Computed values

r²SCAN predicts that Hf$_3$Zr$_3$FeBi$_2$ (space group No. 157) has a lattice parameter a of 7.858 Å and a cell length c of 3.653 Å.
Stillinger-Weber (force field) predicts that ordered Zn0.5Hg0.5Se0.125S0.125Te0.75 (space group #8) has a Voigt–Reuss–Hill shear modulus of 18.30 GPa, a VRH Young's modulus of 48.99 GPa, a maximum zone-centre vibrational frequency of the computational cell of 390.4 1/cm, an energy relative to the composition-weighted average of Zn$_2$Hg$_2$STe$_3$ and Zn$_2$Hg$_2$SeTe$_3$ in their R3m forms of -0.267 meV atom⁻¹, an isotropic Poisson ratio (VRH) of 0.339 and a speed of sound (longitudinal, polycrystalline) of 3.292 km/s.
HISS+SOC gives the (001) surface of BaTiO$_3$ (space group No. 15) (thickness t = 11.9 Å) a computed electronic band gap of 6.04 eV. Experiment gives bulk BaTiO3 (P4mm) a band gap of 3.1 eV (single crystal).
HSE predicts that CsLi$_3$Ta$_4$S$_{12}$ (space group No. 204) has a ΔE$_f$ of -1.02 eV per atom.